Crystal  Symmetry  Theory  Remark  Result
SrPd₄P₂  P4₂/mnm  r2SCAN  -  color coordinate L* 76; CIELAB a* 1; color parameter b* 4; CIE 1976 a,b chroma 4
NbCrMnAl  F-43m  r2SCAN  -  E_f -0.18 eV/atom
MoIn₄  Im3̄m  r2SCAN  -  molybdenum 4d occupation number per atom 5.7; band center ε_4d − E_F of occupied Mo states -1.36 eV; indium 5s occupation number per atom 1.1; band center ε_5s − E_F of occupied In states -5.02 eV; indium 5p occupation number per atom 1.8; band center ε_5p − E_F of occupied In states -2.45 eV
YMg2Pd4Zn  R-3m  r2SCAN  -  Fermi-level DOS projected onto Y 4d orbitals (per eV per Y atom) 0.73; Fermi-level DOS projected onto Pd 4d orbitals (per eV per Pd atom) 0.18; Fermi-level DOS projected onto Zn 3d orbitals (per eV per Zn atom) 0.006
Au₂CuGa  P4/mmm  r2SCAN  -  ρλ product along the least favorable axis 10.1 ×10⁻¹⁶ Ω m²
NiMn₂Se₄  C2/m  r2SCAN  -  Fermi-level DOS projected onto Ni 3d orbitals (per eV per Ni atom) 0.28; Fermi-level DOS projected onto Mn 3d orbitals (per eV per Mn atom) 0.24; Fermi-level DOS projected onto Se 4p orbitals (per eV per Se atom) 0.34
Y₂Rh₅Al₂Sn  P4/mbm  r2SCAN  -  average QTAIM charge of Y 1.72 e; average QTAIM charge of Rh -1.50 e; average QTAIM charge of Al 1.81 e; average QTAIM charge of Sn 0.44 e
Cu₂HfTeSeS  C2/m  r2SCAN + spin-orbit coupling  -  valence-band spin splitting Δ_v 0.00 meV; valence-band spin-splitting strength α_v 0.00 eV Å; conduction-band spin splitting Δ_c 0.00 meV; conduction band spin splitting parameter α_c 0.00 eV Å
HfBi  P2₁3  r2SCAN  -  DOS at E_F with SOC 0.42 per eV per atom
K2CuRhBr6  Fm-3m  r2SCAN  -  r2SCAN E_g w/o SOC 0.31 eV
Ca₂LaInO  P4/mmm  r2SCAN  -  G-modulus 44.1 GPa; Young's modulus (Y) 106 GPa; Poisson ratio (ν) 0.21; volumetric mass density 4.79 g/cc; bulk modulus of elasticity 60.4 GPa; A^U 0.24
Pt₂Bi₂Te  P2₁/m  r2SCAN+rVV10  -  imaginary part of the interband dielectric function at 0.5 eV 87; imaginary part of the interband dielectric function at 0.75 eV 62; imaginary part of the interband dielectric function at 1 eV 43; imaginary part of the interband dielectric function at 1.25 eV 29; imaginary part of the interband dielectric function at 1.5 eV 27; imaginary part of the interband dielectric function at 2 eV 23
TlCeF₅  Immm  r2SCAN shifted to the HSE06 gap  -  n_∞ 1.57; electronic contribution to the dielectric constant 2.46; refractive index at 589 nm 1.60; Δn(λ → ∞) 0.129; optical anisotropy Δn (589 nm) 0.157; ν_d 19
Na5InO4  Pmmn  r2SCAN  -  G-modulus 24.2 GPa; Young's modulus (Y) 63.4 GPa; Poisson ratio (ν) 0.31; volumetric mass density 3.21 g/cc; bulk modulus of elasticity 55.7 GPa; A^U 0.51
MgMnPt₆  P4/mmm  r2SCAN  -  E_f -0.57 eV/atom
ScMg2Ga3  P4/mmm  r2SCAN  -  400–700 nm absorption cross section per volume of a sphere in water in the small-particle limit 11 μm²/μm³; 700–1350 nm absorption cross section per volume of a sphere in water in the small-particle limit 3.0 μm²/μm³
Sc₆AgZn₃  P2₁/m  r2SCAN  -  average Bader volume of Sc 13.6 Å3; average Bader volume of Ag 33.6 Å3; average Bader volume of Zn 28.6 Å3
LiMg2NpO6  R3  r2SCAN  -  E_f -2.69 eV/atom
ErWB₄  Pbam  r2SCAN shifted to the HSE06 gap  -  n_a(589 nm) 3.56; index of refraction along b at a wavelength of 589 nm 4.15; refractive index n in the crystallographic c direction at λ = 589 nm 3.77
ZnNi2IrO6  R3  r2SCAN+U  -  magnetization M 0.10 μB/atom
U₂W₃Si₄  P2₁/c  r2SCAN  -  G-modulus 96.3 GPa; Young's modulus (Y) 245 GPa; Poisson ratio (ν) 0.27; volumetric mass density 12.6 g/cc; bulk modulus of elasticity 177 GPa; A^U 0.22
FeUI₆  C2/m  HSE06  -  calculated minimum direct band gap 2.55 eV
BaCo2Si2O7  C2/c  HSE06  -  calculated energy band gap 4.61 eV
NbN₂F₅  Imm2  r2SCAN+rVV10  -  calculated energy band gap 5.76 eV
ordered ScGa₁.₅Al₀.₅  Fmmm  r2SCAN  -  plasma frequency 4.26 eV; Fermi velocity v_F (rms) 5.57 ×10⁵ m/s; ρλ 16.7 ×10⁻¹⁶ Ω m²; lowest Drude plasma frequency 3.66 eV; highest plasma frequency ω_p in any direction 5.12 eV; resistivity × MFP along the best axis 12.4 ×10⁻¹⁶ Ω m²
Nb₁₄AlSn  P4/mmm  r2SCAN  -  average Bader volume of Nb 17.9 Å3; average Bader volume of Al 16.5 Å3; average Bader volume of Sn 22.9 Å3
ZrRuIrAl  F4̄3m  r2SCAN  -  ratio of bulk to shear moduli (K/G) 1.84; longitudinal elastic wave velocity (v_l) 5.87 km/s; transverse wave speed c_T 3.30 km/s; mean sound velocity v_m 3.67 km/s; Debye temperature 438 K; minimum phonon thermal conductivity 1.1 W/m·K
SrTaRuAs2  I-4m2  r2SCAN  -  magnitude of the Ta quadrupole coupling constant 1707 MHz; highest ν_NQR(Ta) 366 MHz; principal EFG component V_zz at the Ru site 10.1 ×10²¹ V/m²; asymmetry parameter of the electric field gradient at Ru 0.00; magnitude of the Ru quadrupole coupling constant 112 MHz; highest ν_NQR(Ru) 33.7 MHz
Ga₅Sn  Cmmm  r2SCAN  -  DOS at E_F with SOC 0.35 per eV per atom
Au₂AgSn  Fm3̄m  r2SCAN  -  400–700 nm absorption cross section per volume of a sphere in water in the small-particle limit 8.9 μm²/μm³; 700–1350 nm absorption cross section per volume of a sphere in water in the small-particle limit 2.7 μm²/μm³
NdBiI₆  C2  HSE06  4f levels left out  calculated energy band gap 3.48 eV
Sr2MnUO6  P21/c  r2SCAN+U  -  magnitude of the Mn spin magnetic moment with spin-orbit coupling 4.20 μ_B; magnitude of the U spin magnetic moment with spin-orbit coupling 0.17 μ_B; total spin magnetic moment with spin-orbit coupling 4.98 μB per formula unit